Computed values

With DFT (PBEsol), we obtain for monoclinic YNbO<sub>4</sub> (P2/c, no. 13) a bulk modulus of 161 GPa.
Calculations on cubic Rb<sub>2</sub>KScH<sub>6</sub> (Fm-3m, no. 225) with PET-MAD-S 1.6 (machine-learned potential) yield a bulk modulus of 21 GPa.
Calculations on orthorhombic SnGe<sub>2</sub>SiO<sub>8</sub> (Pmmm, no. 47) with SevenNet-l3i5 (machine-learned potential) yield a bulk modulus of 219 GPa.
With SevenNet-l3i5+D3(BJ) (machine-learned potential), we obtain for orthorhombic BaSrF<sub>2</sub>Cl<sub>2</sub> (Imma, no. 74) a bulk modulus of 46 GPa.
With DFT (PBE), we obtain for cubic ordered Si<sub>0.75</sub>Ge<sub>0.25</sub>C (Pm-3m, no. 221) a bulk modulus of 214 GPa.
Calculations on monoclinic SnSi<sub>5</sub>GeC<sub>5</sub> (Pm, no. 6) with PET-MAD-S 1.6 (machine-learned potential) yield a bulk modulus of 168 GPa.
With PET-OMAD-S (machine-learned potential), we obtain for In2GaP2Sb (P3m1) a bulk modulus of 57 GPa.
Calculations on monoclinic Se (C2, no. 5) with vdW-DF-cx yield a bulk modulus of 39 GPa. When Se (P3121) is measured, the bulk modulus is 8.3 GPa (298 K).
Calculations on Co3Ni (P4/mmm) with MEAM (force field) yield a bulk modulus of 199 GPa.
With DFT (PBEsol), we obtain for rock salt ZrC (Fm-3m, no. 225) a bulk modulus of 237 GPa. Experiment gives it a bulk modulus of 220 GPa (single crystal, 298 K).
Calculations on Ga10P8SbAs (Pm) with GFN1-xTB (tight binding) yield a bulk modulus of 66 GPa.
With PET-MAD-S 1.6 (machine-learned potential), we obtain for Sn4Se7S (R3m) a bulk modulus of 40 GPa.